Formula; Case; Method; Remark; Quadrupole coupling C_Q of ¹⁷O [MHz]
a-InGaZnO4 (cooling rate 3 K/ps); "O atom (bonded to 1 In, 1 Ga and 1 Zn; 3.84 Å from the defect) at interstitial H (charge -1; as a hydroxyl; nearest metals Ga at 2.4 Å, Zn at 2.5 Å, Zn at 2.6 Å, In at 2.7 Å and In at 2.8 Å)"; HSE06 on r2SCAN geometries; "such values missed their lab check; a learned potential made the glass; metals trap two of the electrons, and in HSE06 such forms are almost never as stable as charge +1; includes a lasting rearrangement of the glass"; 5.96